First-principles data

| crystal | space group | case | functional | remark | result |
|---|---|---|---|---|---|
| Sn₅Te₆ | C2/m, No. 12 | - | GGA-PBEsol | - | density of states within about 0.4 eV of the Fermi level 0.485 states/eV per atom; shear modulus (Hill average) 15.29 GPa; Young's modulus (Hill average) 40.09 GPa; Poisson's ratio (Hill average) 0.310; longitudinal speed of sound in a polycrystal 2.928 km/s; transverse speed of sound in a polycrystal 1.535 km/s |
| wurtzite MgSe | P63mc | Hf substituting for Mg, 1 in 24 | GGA-PBEsol | doubtful: the moment doesn't fit the electron count, so bands are partly filled on this k-mesh | net spin moment of the cell 1.75 μB; largest spin moment on one atom 0.779 μB |
| La₆IrCo | R-3, No. 148 | - | AM05 | - | density of states within about 0.4 eV of the Fermi level 1.171 states/eV per atom |
| CsCl-type ruthenium aluminide | - | lutetium on the ruthenium site (LuRu), 1-in-16 replacement | OFR2 | - | substitution energy 0.94 eV |